Simulation summary

BaCs4P (100) surface (P4/nmm, tetragonal) by DFT-r2SCAN → surface energy 0.13 J/m²
Bi2Mo3Te3 (201) surface (C2/m, monoclinic) by r²SCAN+rVV10 → surface energy 0.23 J/m²
Ga2Ge3Ir4Zn (120) surface (P2_12_12, orthorhombic) by DFT-r2SCAN → surface energy 1.72 J/m²
Au2CuTaTe4 (201) surface (P-42c, tetragonal) by DFT-r2SCAN (remark: may be polar) → surface energy 0.46 J/m²
C2TaY2 (0001) surface (P-3m1, trigonal) by r²SCAN+D4 → surface energy 1.06 J/m²
CaMg2Rh (001) surface (Pnma, orthorhombic) by DFT-r2SCAN → surface energy 0.88 J/m²
BeSiTe4Zn (101) surface (I-4, tetragonal) by DFT-r2SCAN → surface energy 0.28 J/m²
KNbTe2 (10-13) surface (P6_3/mmc, hexagonal) by DFT-r2SCAN (remark: may be polar) → surface energy 0.35 J/m²
Mg4N12TeV6 (211) surface (I-43m, cubic) by DFT-r2SCAN (remark: may be polar) → surface energy 1.36 J/m²
Ba2Si5N8 (Pmn21), (112) surface by DFT-r2SCAN (remark: may be polar) → surface energy 1.91 J/m²
Y3CuO6 (P-1), (1-10) surface by r²SCAN+U → surface energy 0.96 J/m²
NF3 (nitrogen trifluoride) (P6_3mc, hexagonal), (10-13) slab by r²SCAN+rVV10 → surface energy 0.09 J/m²